Calculated properties

formula  symmetry  method  remark  formation energy per atom [eV atom⁻¹]  expt.
HfZrTiSnS$_{8}$  P2/m  r2SCAN+D3(BJ)  -  -1.43  -
HfPtGe  P-62m  r2SCAN-L  doubtful: it includes the strain energy of another functional's geometry  -0.81  -
yavapaiite-type BaHfP$_{2}$O$_{8}$  -  HSE06  -  -3.09  -
YAg2Al  Fm-3m  r2SCAN  -  -0.35  -
Ni5Al  Pmmn  PBEsol  -  -0.28  -
GaS  Pnnm  PBEsol  -  -0.60  GaS (P63/mmc): formation enthalpy -209.2 kJ/mol (298 K)
Yb$_{3}$AgHg$_{2}$Ge$_{3}$  Amm2  MACE-MPA-0 (machine-learned potential)  -  -0.53  -
Hf$_{8}$FeCoZn$_{2}$  I4/mmm  r2SCAN+rVV10  -  -0.18  -
CaSn$_{2}$Te$_{3}$  Immm  LDA  doubtful: it includes the strain energy of another functional's geometry  -0.72  -
BaW$_{2}$O$_{6}$  P-31m  HSE06  doubtful: it includes the strain energy of another functional's geometry  -2.22  -
In3As2P  Cmc21  r2SCAN+D3(BJ)  doubtful: it includes the strain energy of another functional's geometry  -0.36  -
LaAuAgGe$_{2}$  I-4m2  PET-MAD-S 1.6 (machine-learned potential)  -  -0.58  -
Sc$_{4}$AgZn$_{2}$Al  R-3m  PBEsol  -  -0.38  -
Mo2Rh2Pt5  C2/m  HSE06  doubtful: it includes the strain energy of another functional's geometry  -0.30  -
LaPd5Al2  I4/mmm  r2SCAN  -  -0.91  -
YLuAu6  Pmm2  PET-OMat-S (machine-learned potential)  -  -0.74  -
Mg$_{2}$Zn$_{4}$GeO$_{8}$  I4/mmm  MACE-MPA-0 (machine-learned potential)  -  -1.91  -
LuInO$_{3}$  Pnma  MACE-MPA-0+D3(BJ) (machine-learned potential)  -  -2.81  -
Co$_{2}$Ni$_{2}$InSnSb$_{2}$  Pmm2  r2SCAN+rVV10  -  -0.07  -
ZrRhCuIn  F-43m  MS-PBEl  doubtful: it includes the strain energy of another functional's geometry  -0.51  -
CaMg$_{8}$Rh$_{4}$  I4/mmm  HSE06  -  -0.45  -
Nb5SiAs2  I4/mcm  r2SCAN+SOC  doubtful: it includes the strain energy of another functional's geometry  -0.70  -
InAl$_{3}$N$_{4}$  R3m  r2SCAN  -  -1.13  -
ScW  P4/nmm  HSE06  doubtful: it includes the strain energy of another functional's geometry  0.13  -
Pd$_{3}$Cu  P6$_{3}$/mmc  PET-MAD-S 1.6 (machine-learned potential)  -  -0.06  -
Ag$_{3}$VTe$_{4}$  P-43m  AM05  -  -0.11  -
Sc6CuTe2  P-62m  r2SCAN  -  -0.71  -
Sr$_{2}$Pt$_{2}$Sn  C2/c  HSE06  doubtful: it includes the strain energy of another functional's geometry  -0.95  -
Sr$_{2}$AlGeAs  P2$_{1}$/m  MACE-MPA-0 (machine-learned potential)  -  -0.69  -
Au$_{3}$In$_{2}$Bi$_{2}$  C2/m  SG4  doubtful: it includes the strain energy of another functional's geometry  -0.04  -
Co$_{4}$FePtNi$_{12}$  P-1  MACE-MPA-0 (machine-learned potential)  -  -0.02  -
MnFeS2  P-4m2  r2SCAN+D3(BJ)  doubtful: it includes the strain energy of another functional's geometry  -0.47  -